| Formula | Space group | System | Theory | Remark | Result |
|---|---|---|---|---|---|
| AgGeSiP3 | Cm, #8 | electrons | r²SCAN with spin–orbit coupling | The undoped crystal's own electrons and holes change the coefficient by 10 μV/K or more up to 10²⁰ per cm³ at 300 K, up to 10²⁰ at 600 K and up to 10²⁰ at 900 K, and the second set's often at heavier doping and lower temperature too. Those values hang on the overlap, and on giving electrons and holes the same relaxation time. r2SCAN can close a real gap. HSE06 gives these bands a gap of 0.31 eV | maximum PF/τ at 600 K with a Seebeck coefficient of at least 100 μV/K in magnitude 48 ×10¹⁰ W/(m K² s) |
| RbIn3Cr2O8(OH)6 | R-3m, #166 | holes | HSE06 with spin–orbit coupling | - | peak thermoelectric power factor per relaxation time at 300 K 8.3 ×10¹⁰ W/(m K² s); peak thermoelectric power factor per relaxation time at 600 K 13 ×10¹⁰ W/(m K² s); peak thermoelectric power factor per relaxation time at 900 K 15 ×10¹⁰ W/(m K² s) |
| rock-salt tin monosulfide | Fm-3m, #225 | electrons | HSE06 with spin–orbit coupling | - | peak thermoelectric power factor per relaxation time at 300 K 19 ×10¹⁰ W/(m K² s); peak thermoelectric power factor per relaxation time at 600 K 34 ×10¹⁰ W/(m K² s); peak thermoelectric power factor per relaxation time at 900 K 58 ×10¹⁰ W/(m K² s) |
| sphene (calcium titanium silicate) | C2/c, #15 | holes | HSE06 with spin–orbit coupling | - | peak thermoelectric power factor per relaxation time at 300 K 20 ×10¹⁰ W/(m K² s); peak thermoelectric power factor per relaxation time at 600 K 32 ×10¹⁰ W/(m K² s); peak thermoelectric power factor per relaxation time at 900 K 35 ×10¹⁰ W/(m K² s) |